Relaxed structures from a DFT study of Ti substituting for Al at the Σ5 (210)[001] symmetric tilt grain boundary in CsCl-type RuAl

They can include metastable forms and reference structures, such as a clean host or a free molecule. Learned potentials proposed many of the starting structures, and made any amorphous part.

A slab (Al101Ru102Ti, net moment 1.7 μB), relaxed in r2SCAN with the first 36 atoms held:
204
Lattice="8.9491 0 0 0 13.3405 0 0 0 34.93" pbc="T T F"
Al 1.495 3.651 14.6
Al 4.478 3.651 14.6
Al 7.461 3.651 14.6
Ru 0.003 8.196 14.879
Ru 2.986 8.196 14.879
Ru 5.969 8.196 14.879
Ru 0.003 1.522 14.97
Ru 2.986 1.522 14.97
Ru 5.969 1.522 14.97
Al 1.495 12.817 15.51
Al 4.478 12.817 15.51
Al 7.461 12.817 15.51
Ru 1.495 6.225 15.707
Ru 4.478 6.225 15.707
Ru 7.461 6.225 15.707
Ru 0.003 10.901 16.637
Ru 2.986 10.901 16.637
Ru 5.969 10.901 16.637
Al 1.495 8.833 16.731
Al 4.478 8.833 16.731
Al 7.461 8.833 16.731
Al 1.495 2.046 16.805
Al 4.478 2.046 16.805
Al 7.461 2.046 16.805
Ru 0.003 4.036 16.999
Ru 2.986 4.036 16.999
Ru 5.969 4.036 16.999
Al 1.495 5.83 18.106
Al 4.478 5.83 18.106
Al 7.461 5.83 18.106
Al 1.495 12.474 18.094
Al 4.478 12.474 18.094
Al 7.461 12.474 18.094
Ru 0.003 7.904 18.471
Ru 2.986 7.904 18.471
Ru 5.969 7.904 18.471
Al 1.495 0.7 6.536
Al 4.474 0.708 6.533
Al 7.464 0.707 6.532
Al 1.495 7.345 6.467
Al 4.491 7.344 6.487
Al 7.447 7.344 6.487
Ru 2.994 5.445 6.98
Ru 8.944 5.445 6.98
Ru 5.969 5.457 7.026
Ru 0.001 12.152 7.014
Ru 2.988 12.152 7.014
Ru 5.969 12.163 7.013
Al 1.494 3.527 7.712
Al 4.487 3.528 7.731
Al 7.452 3.528 7.731
Al 1.495 10.21 7.688
Al 4.488 10.216 7.697
Al 7.45 10.216 7.698
Ru 0.003 1.575 8.322
Ru 2.986 1.576 8.322
Ru 5.969 1.563 8.323
Ru 2.992 8.239 8.254
Ru 5.969 8.224 8.272
Ru 8.947 8.24 8.254
Ti 1.495 6.144 9.001
Al 4.467 6.176 8.988
Al 7.472 6.176 8.988
Al 1.495 12.864 9.02
Al 4.472 12.863 9.021
Al 7.466 12.862 9.02
Ru 2.993 4.163 9.71
Ru 5.969 4.189 9.703
Ru 8.945 4.164 9.71
Ru 0.005 10.865 9.666
Ru 2.985 10.865 9.666
Ru 5.969 10.873 9.669
Al 1.495 8.874 10.312
Al 4.48 8.884 10.316
Al 7.458 8.884 10.316
Al 1.494 2.217 10.42
Al 4.492 2.214 10.421
Al 7.447 2.214 10.421
Ru 0.002 0.221 10.998
Ru 2.988 0.221 10.999
Ru 5.97 0.213 11.001
Ru 2.995 6.864 10.986
Ru 5.97 6.86 10.962
Ru 8.943 6.864 10.986
Al 1.495 11.548 11.636
Al 4.474 11.543 11.637
Al 7.465 11.542 11.637
Al 1.495 4.873 11.658
Al 4.487 4.873 11.657
Al 7.452 4.873 11.657
Ru 0.005 9.556 12.331
Ru 2.985 9.556 12.331
Ru 5.969 9.562 12.331
Ru 0.002 2.961 12.464
Ru 2.988 2.961 12.464
Ru 5.97 2.955 12.469
Al 1.495 7.559 12.898
Al 4.488 7.561 12.898
Al 7.45 7.561 12.898
Al 1.495 0.891 12.956
Al 4.478 0.887 12.957
Al 7.461 0.887 12.957
Ru 0.004 12.204 13.644
Ru 2.986 12.204 13.644
Ru 5.969 12.205 13.644
Ru 0.002 5.593 13.727
Ru 2.988 5.593 13.727
Ru 5.97 5.592 13.731
Al 1.495 10.28 14.36
Al 4.478 10.28 14.359
Al 7.46 10.28 14.359
Ru 0.003 1.187 18.533
Ru 2.986 1.187 18.533
Ru 5.969 1.187 18.533
Al 1.495 3.24 19.197
Al 4.478 3.24 19.197
Al 7.461 3.24 19.197
Al 1.495 9.863 19.255
Al 4.479 9.864 19.253
Al 7.46 9.863 19.253
Ru 0.004 5.191 19.944
Ru 2.987 5.191 19.944
Ru 5.97 5.19 19.943
Ru 0.004 11.814 19.919
Ru 2.986 11.814 19.919
Ru 5.97 11.814 19.918
Al 1.495 0.504 20.577
Al 4.478 0.504 20.577
Al 7.461 0.504 20.577
Al 1.495 7.21 20.563
Al 4.478 7.21 20.562
Al 7.461 7.21 20.562
Ru 0.003 2.506 21.189
Ru 2.986 2.506 21.188
Ru 5.97 2.506 21.188
Ru 0.002 9.169 21.229
Ru 2.989 9.169 21.229
Ru 5.97 9.169 21.23
Al 1.495 4.488 21.914
Al 4.479 4.488 21.914
Al 7.46 4.488 21.914
Al 1.495 11.144 21.946
Al 4.479 11.145 21.946
Al 7.461 11.145 21.946
Ru 0.002 6.517 22.576
Ru 2.988 6.517 22.575
Ru 5.97 6.516 22.573
Ru 0.004 13.148 22.566
Ru 2.986 13.147 22.566
Ru 5.97 13.147 22.566
Al 1.495 1.827 23.182
Al 4.48 1.827 23.181
Al 7.459 1.827 23.181
Al 1.496 8.498 23.22
Al 4.482 8.495 23.232
Al 7.456 8.495 23.232
Ru 0.001 3.82 23.885
Ru 2.989 3.82 23.885
Ru 5.969 3.822 23.887
Ru 0.004 10.452 23.942
Ru 2.987 10.453 23.942
Ru 5.97 10.454 23.944
Al 1.496 5.827 24.502
Al 4.482 5.832 24.51
Al 7.457 5.831 24.51
Al 1.495 12.466 24.57
Al 4.479 12.463 24.568
Al 7.461 12.464 24.569
Ru 0.001 1.121 25.169
Ru 2.991 1.121 25.17
Ru 5.97 1.118 25.172
Ru 0.014 7.797 25.362
Ru 2.977 7.796 25.363
Ru 5.971 7.792 25.381
Al 1.497 3.061 25.828
Al 4.488 3.072 25.835
Al 7.451 3.071 25.834
Al 1.496 9.877 25.921
Al 4.477 9.861 25.924
Al 7.463 9.862 25.924
Ru 0.008 5.102 26.471
Ru 2.983 5.105 26.473
Ru 5.97 5.136 26.498
Ru 0.001 11.91 26.662
Ru 2.992 11.91 26.662
Ru 5.971 11.903 26.663
Al 1.496 0.567 27.178
Al 4.482 0.569 27.184
Al 7.458 0.569 27.184
Ru 1.49 7.078 27.326
Ru 4.423 7.085 27.335
Ru 7.523 7.084 27.333
Ru 0.005 2.545 27.847
Ru 2.987 2.545 27.849
Ru 5.97 2.547 27.859
Ru 0.021 9.135 27.89
Ru 2.971 9.132 27.889
Ru 5.972 9.09 27.878
Al 1.496 4.474 28.375
Al 4.473 4.477 28.382
Al 7.468 4.476 28.38
Al 4.485 11.036 28.425
Al 7.456 11.038 28.426
Al 1.497 11.072 28.432

A slab (Al101Ru102Ti, net moment 0.8 μB), relaxed in r2SCAN with the first 36 atoms held:
204
Lattice="8.9491 0 0 0 13.3405 0 0 0 34.93" pbc="T T F"
Al 1.495 3.651 14.6
Al 4.478 3.651 14.6
Al 7.461 3.651 14.6
Ru 0.003 8.196 14.879
Ru 2.986 8.196 14.879
Ru 5.969 8.196 14.879
Ru 0.003 1.522 14.97
Ru 2.986 1.522 14.97
Ru 5.969 1.522 14.97
Al 1.495 12.817 15.51
Al 4.478 12.817 15.51
Al 7.461 12.817 15.51
Ru 1.495 6.225 15.707
Ru 4.478 6.225 15.707
Ru 7.461 6.225 15.707
Ru 0.003 10.901 16.637
Ru 2.986 10.901 16.637
Ru 5.969 10.901 16.637
Al 1.495 8.833 16.731
Al 4.478 8.833 16.731
Al 7.461 8.833 16.731
Al 1.495 2.046 16.805
Al 4.478 2.046 16.805
Al 7.461 2.046 16.805
Ru 0.003 4.036 16.999
Ru 2.986 4.036 16.999
Ru 5.969 4.036 16.999
Al 1.495 5.83 18.106
Al 4.478 5.83 18.106
Al 7.461 5.83 18.106
Al 1.495 12.474 18.094
Al 4.478 12.474 18.094
Al 7.461 12.474 18.094
Ru 0.003 7.904 18.471
Ru 2.986 7.904 18.471
Ru 5.969 7.904 18.471
Al 1.494 0.699 6.54
Al 4.478 0.699 6.54
Al 7.461 0.699 6.54
Al 1.495 7.336 6.501
Al 4.478 7.336 6.501
Al 7.461 7.336 6.501
Ru 0.003 5.449 7.019
Ru 2.986 5.449 7.019
Ru 5.969 5.449 7.019
Ru 0.003 12.149 7.021
Ru 2.986 12.149 7.021
Ru 5.969 12.149 7.021
Al 1.495 3.527 7.738
Al 4.478 3.527 7.738
Al 7.461 3.527 7.738
Al 1.495 10.203 7.707
Al 4.478 10.203 7.707
Al 7.461 10.203 7.707
Ru 0.003 1.567 8.327
Ru 2.986 1.567 8.327
Ru 5.969 1.567 8.327
Ru 0.003 8.224 8.272
Ru 2.986 8.224 8.272
Ru 5.969 8.224 8.272
Al 1.495 6.177 9.002
Al 4.478 6.177 9.002
Al 7.461 6.177 9.002
Al 1.495 12.86 9.025
Al 4.478 12.86 9.025
Al 7.461 12.86 9.025
Ru 0.003 4.186 9.704
Ru 2.986 4.186 9.704
Ru 5.969 4.186 9.704
Ru 0.003 10.868 9.675
Ru 2.986 10.868 9.675
Ru 5.969 10.868 9.675
Al 1.495 8.878 10.322
Al 4.478 8.878 10.322
Al 7.461 8.878 10.322
Al 1.495 2.233 10.421
Al 4.478 2.233 10.421
Al 7.461 2.233 10.421
Ru 0.003 0.225 11
Ru 2.986 0.225 11
Ru 5.97 0.225 11
Ru 0.004 6.862 10.974
Ru 2.987 6.862 10.974
Ru 5.97 6.862 10.974
Al 1.495 11.549 11.64
Al 4.478 11.549 11.64
Al 7.461 11.549 11.64
Al 1.495 4.877 11.65
Al 4.478 4.877 11.65
Al 7.461 4.877 11.65
Ru 0.004 9.561 12.336
Ru 2.986 9.561 12.336
Ru 5.97 9.561 12.336
Ru 0.004 2.963 12.469
Ru 2.987 2.963 12.469
Ru 5.97 2.963 12.468
Al 1.495 7.555 12.891
Al 4.478 7.555 12.891
Al 7.461 7.555 12.891
Al 1.495 0.892 12.957
Al 4.478 0.892 12.957
Al 7.461 0.892 12.957
Ru 0.003 12.207 13.644
Ru 2.986 12.207 13.644
Ru 5.969 12.207 13.645
Ru 0.004 5.592 13.73
Ru 2.986 5.592 13.73
Ru 5.97 5.592 13.73
Al 1.495 10.282 14.361
Al 4.478 10.282 14.361
Al 7.461 10.282 14.361
Ru 0.004 1.186 18.533
Ru 2.986 1.186 18.533
Ru 5.97 1.187 18.534
Al 1.495 3.239 19.199
Al 4.477 3.24 19.196
Al 7.462 3.24 19.196
Al 1.495 9.862 19.257
Al 4.478 9.862 19.257
Al 7.462 9.862 19.257
Ru 0.003 5.191 19.942
Ru 2.987 5.191 19.942
Ru 5.97 5.192 19.938
Ru 0.004 11.814 19.92
Ru 2.986 11.814 19.92
Ru 5.97 11.813 19.919
Al 1.495 0.503 20.579
Al 4.477 0.502 20.58
Al 7.462 0.502 20.58
Al 1.495 7.209 20.564
Al 4.478 7.21 20.565
Al 7.461 7.21 20.565
Ru 0.002 2.506 21.189
Ru 2.988 2.506 21.189
Ru 5.97 2.505 21.186
Ru 0.004 9.167 21.233
Ru 2.986 9.167 21.233
Ru 5.97 9.167 21.233
Al 1.495 4.488 21.908
Al 4.488 4.493 21.904
Al 7.451 4.492 21.904
Al 1.495 11.145 21.949
Al 4.477 11.141 21.947
Al 7.462 11.142 21.947
Ru 0.006 6.513 22.578
Ru 2.984 6.513 22.578
Ru 5.97 6.517 22.577
Ru 0.003 13.148 22.572
Ru 2.987 13.148 22.572
Ru 5.969 13.142 22.567
Al 1.495 1.824 23.172
Al 4.487 1.821 23.179
Al 7.453 1.821 23.179
Al 1.496 8.494 23.234
Al 4.475 8.49 23.233
Al 7.464 8.49 23.232
Ru 2.999 3.82 23.87
Ru 5.969 3.821 23.894
Ru 8.94 3.82 23.87
Ru 0.004 10.45 23.946
Ru 2.987 10.45 23.947
Ru 5.97 10.442 23.944
Al 1.495 5.822 24.512
Al 4.481 5.838 24.508
Al 7.459 5.838 24.508
Al 1.496 12.451 24.573
Al 4.491 12.451 24.569
Al 7.449 12.45 24.569
Ru 0.001 1.105 25.176
Ru 2.99 1.106 25.176
Ru 5.97 1.126 25.175
Ru 0.005 7.795 25.383
Ru 2.986 7.795 25.384
Ru 5.971 7.798 25.382
Ti 1.495 3.049 25.834
Al 4.473 3.075 25.845
Al 7.467 3.074 25.845
Al 1.496 9.876 25.933
Al 4.476 9.869 25.929
Al 7.465 9.87 25.929
Ru 2.995 5.135 26.486
Ru 5.97 5.124 26.481
Ru 8.944 5.133 26.484
Ru 0.002 11.92 26.669
Ru 2.99 11.92 26.669
Ru 5.971 11.905 26.666
Al 1.496 0.558 27.226
Al 4.497 0.569 27.192
Al 7.444 0.569 27.192
Ru 1.493 7.092 27.349
Ru 4.481 7.096 27.349
Ru 7.462 7.096 27.35
Ru 3.002 2.538 27.884
Ru 8.938 2.537 27.884
Ru 5.97 2.566 27.853
Ru 0.003 9.133 27.896
Ru 2.988 9.132 27.895
Ru 5.971 9.125 27.889
Al 1.495 4.481 28.385
Al 4.483 4.499 28.389
Al 7.458 4.497 28.389
Al 1.496 11.061 28.436
Al 4.479 11.058 28.434
Al 7.463 11.059 28.434

A slab (Al101Ru102Ti, net moment 0.8 μB), relaxed in r2SCAN with the first 36 atoms held:
204
Lattice="8.9491 0 0 0 13.3405 0 0 0 34.93" pbc="T T F"
Al 1.495 3.651 14.6
Al 4.478 3.651 14.6
Al 7.461 3.651 14.6
Ru 0.003 8.196 14.879
Ru 2.986 8.196 14.879
Ru 5.969 8.196 14.879
Ru 0.003 1.522 14.97
Ru 2.986 1.522 14.97
Ru 5.969 1.522 14.97
Al 1.495 12.817 15.51
Al 4.478 12.817 15.51
Al 7.461 12.817 15.51
Ru 1.495 6.225 15.707
Ru 4.478 6.225 15.707
Ru 7.461 6.225 15.707
Ru 0.003 10.901 16.637
Ru 2.986 10.901 16.637
Ru 5.969 10.901 16.637
Al 1.495 8.833 16.731
Al 4.478 8.833 16.731
Al 7.461 8.833 16.731
Al 1.495 2.046 16.805
Al 4.478 2.046 16.805
Al 7.461 2.046 16.805
Ru 0.003 4.036 16.999
Ru 2.986 4.036 16.999
Ru 5.969 4.036 16.999
Al 1.495 5.83 18.106
Al 4.478 5.83 18.106
Al 7.461 5.83 18.106
Al 1.495 12.474 18.094
Al 4.478 12.474 18.094
Al 7.461 12.474 18.094
Ru 0.003 7.904 18.471
Ru 2.986 7.904 18.471
Ru 5.969 7.904 18.471
Al 1.495 0.699 6.54
Al 4.478 0.699 6.54
Al 7.461 0.699 6.54
Al 1.495 7.336 6.501
Al 4.478 7.336 6.501
Al 7.461 7.336 6.501
Ru 0.003 5.449 7.019
Ru 2.986 5.449 7.019
Ru 5.969 5.449 7.019
Ru 0.003 12.149 7.021
Ru 2.986 12.149 7.021
Ru 5.969 12.149 7.021
Al 1.495 3.527 7.738
Al 4.478 3.527 7.738
Al 7.461 3.527 7.738
Al 1.495 10.203 7.707
Al 4.478 10.203 7.707
Al 7.461 10.204 7.707
Ru 0.003 1.567 8.327
Ru 2.986 1.567 8.327
Ru 5.969 1.567 8.327
Ru 0.003 8.225 8.272
Ru 2.986 8.225 8.272
Ru 5.969 8.225 8.272
Al 1.495 6.177 9.002
Al 4.478 6.178 9.002
Al 7.461 6.177 9.002
Al 1.495 12.86 9.025
Al 4.478 12.86 9.025
Al 7.461 12.86 9.025
Ru 0.003 4.186 9.704
Ru 2.986 4.186 9.704
Ru 5.969 4.186 9.704
Ru 0.003 10.868 9.675
Ru 2.986 10.868 9.675
Ru 5.969 10.868 9.674
Al 1.495 8.877 10.322
Al 4.478 8.878 10.322
Al 7.461 8.878 10.322
Al 1.495 2.233 10.421
Al 4.478 2.233 10.421
Al 7.461 2.233 10.421
Ru 0.004 0.225 11
Ru 2.986 0.225 11
Ru 5.97 0.225 11
Ru 0.004 6.862 10.974
Ru 2.987 6.862 10.974
Ru 5.97 6.862 10.974
Al 1.495 4.878 11.65
Al 4.478 4.878 11.65
Al 7.461 4.878 11.65
Al 1.495 11.549 11.64
Al 4.478 11.549 11.64
Al 7.461 11.549 11.64
Ru 0.004 9.561 12.336
Ru 2.986 9.561 12.336
Ru 5.97 9.561 12.336
Ru 0.004 2.963 12.469
Ru 2.987 2.963 12.469
Ru 5.97 2.963 12.469
Al 1.495 7.555 12.891
Al 4.478 7.556 12.891
Al 7.461 7.556 12.891
Al 1.495 0.892 12.957
Al 4.478 0.892 12.957
Al 7.461 0.892 12.957
Ru 0.003 12.207 13.645
Ru 2.986 12.207 13.645
Ru 5.969 12.207 13.645
Ru 0.004 5.592 13.73
Ru 2.986 5.592 13.73
Ru 5.97 5.592 13.73
Al 1.495 10.282 14.361
Al 4.478 10.282 14.361
Al 7.461 10.282 14.361
Ru 0.004 1.187 18.535
Ru 2.986 1.187 18.535
Ru 5.969 1.187 18.534
Al 1.495 3.24 19.198
Al 4.478 3.24 19.199
Al 7.46 3.24 19.199
Al 1.495 9.861 19.258
Al 4.477 9.861 19.256
Al 7.461 9.861 19.256
Ru 0.003 5.191 19.944
Ru 2.987 5.19 19.944
Ru 5.97 5.191 19.944
Ru 0.003 11.813 19.916
Ru 2.987 11.813 19.917
Ru 5.97 11.814 19.912
Al 1.495 0.499 20.582
Al 4.478 0.501 20.58
Al 7.461 0.501 20.58
Al 1.495 7.209 20.564
Al 4.477 7.21 20.563
Al 7.462 7.211 20.563
Ru 0.004 2.502 21.189
Ru 2.985 2.502 21.189
Ru 5.969 2.504 21.19
Ru 0.004 9.168 21.235
Ru 2.986 9.169 21.235
Ru 5.969 9.166 21.23
Al 1.495 4.486 21.914
Al 4.477 4.483 21.914
Al 7.462 4.483 21.914
Al 1.495 11.148 21.937
Al 4.491 11.148 21.933
Al 7.448 11.148 21.933
Ru 0.002 6.515 22.577
Ru 2.989 6.515 22.576
Ru 5.97 6.51 22.573
Ru 0.002 13.141 22.572
Ru 2.988 13.142 22.571
Ru 5.97 13.148 22.57
Al 1.495 1.823 23.186
Al 4.476 1.823 23.185
Al 7.463 1.823 23.185
Al 1.495 8.493 23.229
Al 4.487 8.489 23.229
Al 7.452 8.489 23.229
Ru 0.005 3.816 23.886
Ru 2.985 3.816 23.886
Ru 5.969 3.816 23.885
Ru 2.998 10.461 23.931
Ru 8.942 10.461 23.931
Ru 5.97 10.45 23.95
Al 1.495 5.822 24.503
Al 4.482 5.816 24.508
Al 7.456 5.816 24.508
Al 1.495 12.474 24.572
Al 4.488 12.47 24.576
Al 7.452 12.47 24.576
Ru 0.001 1.119 25.18
Ru 2.99 1.118 25.18
Ru 5.97 1.128 25.176
Ru 2.993 7.783 25.358
Ru 5.971 7.785 25.384
Ru 8.947 7.783 25.358
Al 1.496 3.064 25.837
Al 4.477 3.076 25.834
Al 7.462 3.075 25.833
Ti 1.496 9.876 25.924
Al 4.477 9.864 25.933
Al 7.463 9.864 25.934
Ru 0.012 5.115 26.484
Ru 2.978 5.117 26.485
Ru 5.97 5.121 26.488
Ru 0 11.921 26.67
Ru 2.992 11.921 26.67
Ru 5.971 11.908 26.673
Al 1.496 0.579 27.2
Al 4.494 0.583 27.194
Al 7.446 0.583 27.193
Ru 1.492 7.083 27.33
Ru 4.463 7.087 27.346
Ru 7.48 7.087 27.345
Ru 2.996 2.55 27.857
Ru 5.97 2.569 27.858
Ru 8.944 2.55 27.856
Ru 0.012 9.141 27.911
Ru 2.979 9.139 27.91
Ru 5.971 9.114 27.878
Al 1.496 4.463 28.392
Al 4.471 4.496 28.389
Al 7.469 4.496 28.389
Al 4.489 11.051 28.444
Al 7.452 11.053 28.444
Al 1.496 11.083 28.47

A slab (Al101Ru102Ti, net moment 1.8 μB), relaxed in r2SCAN with the first 36 atoms held:
204
Lattice="8.9491 0 0 0 13.3405 0 0 0 34.93" pbc="T T F"
Al 1.495 3.651 14.6
Al 4.478 3.651 14.6
Al 7.461 3.651 14.6
Ru 0.003 8.196 14.879
Ru 2.986 8.196 14.879
Ru 5.969 8.196 14.879
Ru 0.003 1.522 14.97
Ru 2.986 1.522 14.97
Ru 5.969 1.522 14.97
Al 1.495 12.817 15.51
Al 4.478 12.817 15.51
Al 7.461 12.817 15.51
Ru 1.495 6.225 15.707
Ru 4.478 6.225 15.707
Ru 7.461 6.225 15.707
Ru 0.003 10.901 16.637
Ru 2.986 10.901 16.637
Ru 5.969 10.901 16.637
Al 1.495 8.833 16.731
Al 4.478 8.833 16.731
Al 7.461 8.833 16.731
Al 1.495 2.046 16.805
Al 4.478 2.046 16.805
Al 7.461 2.046 16.805
Ru 0.003 4.036 16.999
Ru 2.986 4.036 16.999
Ru 5.969 4.036 16.999
Al 1.495 5.83 18.106
Al 4.478 5.83 18.106
Al 7.461 5.83 18.106
Al 1.495 12.474 18.094
Al 4.478 12.474 18.094
Al 7.461 12.474 18.094
Ru 0.003 7.904 18.471
Ru 2.986 7.904 18.471
Ru 5.969 7.904 18.471
Al 1.495 0.699 6.54
Al 4.478 0.699 6.54
Al 7.461 0.699 6.54
Al 1.495 7.336 6.501
Al 4.478 7.336 6.501
Al 7.461 7.336 6.501
Ru 0.003 5.449 7.019
Ru 2.986 5.449 7.019
Ru 5.969 5.449 7.019
Ru 0.003 12.149 7.021
Ru 2.986 12.149 7.021
Ru 5.969 12.149 7.021
Al 1.495 3.527 7.738
Al 4.478 3.527 7.737
Al 7.461 3.527 7.737
Al 1.495 10.203 7.707
Al 4.478 10.203 7.707
Al 7.461 10.203 7.707
Ru 0.003 1.567 8.327
Ru 2.986 1.567 8.327
Ru 5.969 1.567 8.327
Ru 0.003 8.224 8.272
Ru 2.986 8.224 8.272
Ru 5.969 8.224 8.272
Al 1.495 6.177 9.002
Al 4.478 6.177 9.002
Al 7.461 6.177 9.002
Al 1.495 12.86 9.025
Al 4.478 12.86 9.025
Al 7.461 12.86 9.025
Ru 0.003 4.186 9.704
Ru 2.986 4.186 9.704
Ru 5.969 4.186 9.704
Ru 0.003 10.868 9.674
Ru 2.986 10.868 9.674
Ru 5.969 10.868 9.674
Al 1.495 8.877 10.322
Al 4.478 8.877 10.322
Al 7.461 8.877 10.322
Al 1.495 2.232 10.421
Al 4.478 2.232 10.421
Al 7.461 2.233 10.421
Ru 0.004 0.225 11
Ru 2.986 0.225 11
Ru 5.97 0.225 11
Ru 0.004 6.862 10.974
Ru 2.987 6.862 10.974
Ru 5.97 6.862 10.974
Al 1.495 4.878 11.65
Al 4.478 4.878 11.65
Al 7.461 4.878 11.65
Al 1.495 11.549 11.641
Al 4.478 11.549 11.64
Al 7.461 11.549 11.64
Ru 0.004 9.561 12.336
Ru 2.986 9.561 12.336
Ru 5.97 9.561 12.336
Ru 0.004 2.963 12.469
Ru 2.987 2.963 12.469
Ru 5.97 2.963 12.469
Al 1.495 7.555 12.891
Al 4.478 7.555 12.891
Al 7.461 7.555 12.891
Al 1.495 0.892 12.957
Al 4.478 0.892 12.957
Al 7.461 0.892 12.957
Ru 0.003 12.207 13.645
Ru 2.986 12.207 13.645
Ru 5.969 12.207 13.644
Ru 0.004 5.592 13.73
Ru 2.986 5.592 13.73
Ru 5.97 5.592 13.73
Al 1.495 10.282 14.361
Al 4.478 10.282 14.361
Al 7.461 10.282 14.361
Ru 0.003 1.187 18.533
Ru 2.987 1.187 18.533
Ru 5.969 1.186 18.533
Al 1.495 3.241 19.197
Al 4.478 3.239 19.198
Al 7.461 3.239 19.198
Al 1.495 9.863 19.255
Al 4.478 9.864 19.253
Al 7.46 9.864 19.253
Ru 0.004 5.191 19.943
Ru 2.986 5.191 19.943
Ru 5.97 5.189 19.942
Ru 0.003 11.814 19.919
Ru 2.987 11.814 19.919
Ru 5.97 11.814 19.919
Al 1.495 0.504 20.576
Al 4.478 0.504 20.578
Al 7.461 0.504 20.578
Al 1.495 7.21 20.563
Al 4.477 7.21 20.561
Al 7.462 7.21 20.561
Ru 0.004 2.506 21.188
Ru 2.986 2.506 21.188
Ru 5.969 2.505 21.189
Ru 0.002 9.169 21.228
Ru 2.989 9.169 21.229
Ru 5.97 9.169 21.229
Al 1.495 4.488 21.919
Al 4.476 4.487 21.913
Al 7.463 4.487 21.913
Al 1.495 11.143 21.947
Al 4.478 11.146 21.947
Al 7.461 11.145 21.947
Ru 0.003 6.517 22.575
Ru 2.987 6.517 22.576
Ru 5.97 6.516 22.566
Ru 0.007 13.148 22.567
Ru 2.982 13.148 22.567
Ru 5.969 13.146 22.566
Al 1.495 1.827 23.182
Al 4.478 1.826 23.183
Al 7.462 1.826 23.183
Al 1.495 8.496 23.223
Al 4.485 8.496 23.231
Al 7.455 8.496 23.231
Ru -0.001 3.821 23.893
Ru 2.99 3.82 23.893
Ru 5.97 3.824 23.884
Ru 0.005 10.451 23.942
Ru 2.985 10.451 23.942
Ru 5.97 10.454 23.943
Al 1.495 5.824 24.504
Al 4.488 5.839 24.5
Al 7.451 5.839 24.5
Al 1.495 12.467 24.578
Al 4.474 12.463 24.567
Al 7.466 12.462 24.567
Ru 0.002 1.126 25.182
Ru 2.989 1.126 25.181
Ru 5.97 1.116 25.169
Ru 0.01 7.79 25.359
Ru 2.981 7.79 25.359
Ru 5.97 7.791 25.381
Al 1.495 3.063 25.813
Al 4.502 3.076 25.832
Al 7.438 3.076 25.833
Al 1.496 9.874 25.923
Al 4.472 9.852 25.921
Al 7.468 9.851 25.921
Ru 0.016 5.097 26.498
Ru 2.975 5.097 26.498
Ru 5.97 5.14 26.496
Ru 5.971 11.875 26.647
Ru 2.994 11.91 26.671
Ru 8.948 11.91 26.671
Al 4.513 0.547 27.175
Al 7.428 0.547 27.176
Al 1.496 0.561 27.182
Ru 1.496 7.095 27.316
Ru 4.408 7.074 27.344
Ru 7.53 7.075 27.344
Ru 5.97 2.548 27.869
Ru 2.995 2.564 27.852
Ru 8.946 2.564 27.853
Ru 0.017 9.132 27.896
Ru 2.976 9.134 27.897
Ru 5.97 9.079 27.879
Ti 1.496 4.415 28.36
Al 4.507 4.515 28.418
Al 7.434 4.515 28.418
Al 4.49 11.033 28.427
Al 7.451 11.033 28.427
Al 1.496 11.068 28.437
